DFT results

solid Fe(C5Me5)2, molecular crystal, space group Cmce, 2 formula units per primitive cell by rev-vdW-DF2 (remark: this method missed its lab check on differences between like compounds; probably too high, as the crystal has no thermal expansion or disorder) → sublimation entropy at 298 K and 1 bar 198 J/(mol K)
gaseous TiCpH3, name: (cyclopentadienyl)trihydridotitanium by binary-encounter-Bethe (BEB) theory on Hartree-Fock orbitals with an ωB97M-V threshold (remark: not checked against measurements; Hartree-Fock's electronic state may differ from DFT's) → peak total electron-impact ionization cross section 15.1 Å², electron energy at the peak of the ionization cross section 74 eV
an N vacancy near the interface of Si3N4 on the polar faces of Al0.25Ga0.75N, 5.3 Å into the amorphous Si3N4 from interface 2, the N face, (000-1), of Al0.25Ga0.75N against Si3N4, at a site bonded to 3 Si by r2SCAN (remark: one site in one model; one charge is only metastable; includes a wider rearrangement of the stack; the same calculation in HSE06 missed its lab check) → transition level above valence band of Al0.25Ga0.75N (+1/-1) 3.07 eV
neutral Ti–O bond hydrolysis in Ti(OH)3–OTi(OH)3 (TiO2 cluster model) in water, 3 further explicit waters, in pure water, hydrolysis by LC-ωPBE-D3(BJ)/SMD//B3LYP-D4 (remark: this method missed its lab check; the change with temperature is unreliable; the metal has fewer neighbors than in many solids, so may react far more easily than its film; the metal may hold too few waters; ωB97M-V's barriers on metals are below measured ones; forms with a further bridge, which can be much lower, were left out) → log10 of the Eyring rate per bond in s⁻¹ (80 °C, in pure water) 4.4, log10 of the Eyring rate per bond in s⁻¹ (160 °C, in pure water) 4.2
reaction MoCp2* + H* → Mo(Cp)* + CpH* on Mo(110) by rev-vdW-DF2 (remark: this method puts whole depositions too far uphill) → reaction energy (each species adsorbed separately) 0.58 eV
ruthenium incorporated on the nickel sublattice at the Σ5 (310) symmetric tilt grain boundary about [001] in CsCl-type NiAl, 3.86 solute atoms per nm² by r2SCAN → shortest Ru-Al distance 2.56 Å, shortest Ru-Ru distance 2.86 Å, shortest Ru-Ni distance 3.06 Å, expansion normal to the boundary, relative to the clean one 0.04 Å
amorphous InZnO_x (In/Zn = 1/1), Zn atom (bonded to 4 O at 1.93 to 2.07 Å), defect-free, quenched sample 3 by r2SCAN with semicore states (remark: such values missed their lab check; a learned potential made the glass) → quadrupole coupling C_Q of ⁶⁷Zn 15.8 MHz
adsorbed rhodium cluster of 3 atoms on single-layer MoS2 by r2SCAN+rVV10 (remark: this method missed its lab check; reactions weren't searched for, so a lower one may exist) → energy of a form that breaks surface bonds, relative to the lowest intact form -0.70 eV